DFT results

Q: What does HSE06 hybrid DFT give for the (C_O + N_O) complex in alpha-Al2O3 (charge +2, spin 1/2, about C1 symmetry, nucleus: Al with 5 O at 1.82 to 2.01 Å and 1 N at 2.25 Å, 3.17 Å from the atom with the most spin) (remark: the isotropic part lacks core polarization)?
A: The principal ²⁷Al hyperfine coupling of smallest magnitude is 13.6 MHz, the aluminum-27 A-tensor principal value ranked second by magnitude is 14.0 MHz and the aluminum-27 A-tensor principal value with the largest magnitude is 21.4 MHz.

Q: What does HSE06 hybrid DFT give for an As_N center in w-AlN (charge +1, spin 1/2, about C3v symmetry, nucleus: Al with 3 N at 1.85 to 1.88 Å and 1 As at 2.27 Å, 2.27 Å from the atom with the most spin, mean of 3 alike) (remark: the isotropic part lacks core polarization)?
A: The principal ²⁷Al hyperfine coupling of smallest magnitude is -7.40 MHz, the aluminum-27 A-tensor principal value ranked second by magnitude is -12.6 MHz and the aluminum-27 A-tensor principal value with the largest magnitude is -12.9 MHz.